Calculated properties

According to r²SCAN+SOC, orthorhombic platinum silicide [Pnma] has a density of states within about 0.4 eV of the Fermi level of 0.244 states/eV per atom.
At the optPBE-vdW level, hcp silver [P63/mmc] shows a density of states within about 0.4 eV of the Fermi level of 0.275 states/eV per atom.
According to r2SCAN, a neutral Pt vacancy (site 3 of 3) in Ca2MgPt4Al3 [P-4m2] (40-atom cell) has a density of states within about 0.4 eV of the Fermi level of 0.412 states/eV per atom.
At the r2SCAN level, tetragonal CrIr2Rh [I4/mmm] shows a density of states within about 0.4 eV of the Fermi level of 0.966 states/eV per atom, a spin polarisation near the Fermi level of 9.37 % and a largest spin moment on one atom of 2.177 μB.
At the r²SCAN+D3(BJ) level, a neutral Cu-on-Zn antisite (10-fold site) in monoclinic Cu4Zn8Sn [C2/m] (26-atom cell) shows a density of states within about 0.4 eV of the Fermi level of 0.282 states/eV per atom.
According to HSE06, a W substitutional on Cr in C11b Cr2Al [I4/mmm] (1 in 18) has a density of states within about 0.4 eV of the Fermi level of 0.472 states/eV per atom.
According to HSE06, tetragonal TiNbAl6 [P4/mmm] has a density of states within about 0.4 eV of the Fermi level of 0.440 states/eV per atom.
At the OFR2 level, orthorhombic Zr3Pd4P4 [Immm] shows a density of states within about 0.4 eV of the Fermi level of 0.391 states/eV per atom.